Computed values

Formula & Case & Method & Remark & Change in work function on adsorption (ΔΦ) [eV] & Absolute Hirshfeld spin moment of the adsorbate [μ_B] \\
\hline
SiF4(ads) on clean Ti(0001) & coverage 0.84 per nm², intact & r2SCAN+rVV10 & the slab's magnetism is unchecked; the slab's magnetism is probably much exaggerated; at best metastable, as a reacted form is lower in r2SCAN+rVV10 & 0.73 & 0.24 \\